Computed values

| Compound | System | Method | Remark | Oxygen-17 quadrupolar coupling C_Q [MHz] | EFG tensor asymmetry |
|---|---|---|---|---|---|
| amorphous In-Ga-Zn-O (In:Ga:Zn = 1:2:1) | O atom (bonded to 3 Ga; 2.72 Å from the defect) at an O vacancy holding two H (charge 0; as two H on metals; the missing O was bonded to 2 Ga and 1 Zn; nearest metals Ga at 1.7 Å, Zn at 2.6 Å, Ga at 2.6 Å, Ga at 3.1 Å and Ga at 3.1 Å) | r2SCAN | such values missed their lab check; a learned potential made the glass; includes a lasting rearrangement of the glass | 5.76 | 0.16 |